{"compound": "Ag8AsCd16Ga7S32", "space_group": "#8", "system": "(120) facet", "method": "r2SCAN", "surface energy σ [J/m2]": 0.41}
{"compound": "AlZr3", "space_group": "#221", "system": "(100) facet", "method": "r2SCAN", "surface energy σ [J/m2]": 1.79}
{"compound": "TlIn3S5", "space_group": "C2/m", "system": "(401) surface", "method": "r2SCAN", "surface energy σ [J/m2]": 0.35}
{"compound": "Ca4Hf3O12Ti", "space_group": "#107", "system": "(103) facet", "method": "r2SCAN+rVV10", "remark": "perhaps lowered by a distortion", "surface energy σ [J/m2]": 1.37}
{"compound": "Hf5Si3", "space_group": "#193", "system": "(0001) facet", "method": "r2SCAN+rVV10", "surface energy σ [J/m2]": 2.30}
{"compound": "FeGe24Sc4V23", "space_group": "#5", "system": "(11-1) facet", "method": "PBEsol", "surface energy σ [J/m2]": 2.07}
{"compound": "O8P3Rb", "space_group": "#7", "system": "(021) facet", "method": "r2SCAN", "remark": "perhaps lowered by a distortion", "surface energy σ [J/m2]": 0.57}
{"compound": "Se4SiZn2", "space_group": "#82", "system": "(100) facet", "method": "r2SCAN", "surface energy σ [J/m2]": 0.44}
{"compound": "AlFe2Mo", "space_group": "#225", "system": "(331) facet", "method": "r2SCAN", "surface energy σ [J/m2]": 2.51}
{"compound": "Mo4W5", "space_group": "#139", "system": "(110) facet", "method": "r2SCAN", "surface energy σ [J/m2]": 3.21}
{"compound": "SnNb2(CP3O12)(PO4)3", "space_group": "R3", "system": "(11-23) surface", "method": "r2SCAN", "remark": "may be polar", "surface energy σ [J/m2]": 0.98}
{"compound": "Mo3Ta4W2", "space_group": "#164", "system": "(11-20) facet", "method": "r2SCAN", "surface energy σ [J/m2]": 3.02}